| Compound | Space group | Case | Method | Theoretical electronic band gap [eV] |
|---|---|---|---|---|
| Pb5S2SeTe2 | I4mm, No. 107 | under 2 GPa | vdW-DF-cx | 0.17 |